DFT results

r²SCAN run on near-interfacial O_i defect in an a-HfO2/a-InGaZn4O7 stack, 0.3 Å into the amorphous HfO2 from interface 2, bonded to 1 O at charge +2, bonded to 1 Hf + 1 In + 1 Zn at charge -2 (remark: one site in one model; the glass itself may hold the carrier; includes a wider rearrangement of the stack; the defect moves or rebonds away from this site; not converged with the cell's size; its depth differs with its charge; the same calculation in HSE06 missed its lab check) finished: Fermi level above the amorphous InGaZn4O7 VBM at which charge states +1 and 0 have equal formation energy = 0.76 eV
r²SCAN run on C on O's site with added H near the interface of amorphous Al2O3 on amorphous InGaZn4O7, 0.3 Å into the amorphous Al2O3 from interface 1 (remark: one site in one model; one charge is only metastable; includes a wider rearrangement of the stack; the same calculation in HSE06 missed its lab check) finished: Fermi level above the amorphous InGaZn4O7 VBM at which charge states +3 and +2 have equal formation energy = 2.21 eV, Fermi level above the amorphous InGaZn4O7 VBM at which charge states +3 and +1 have equal formation energy = 1.36 eV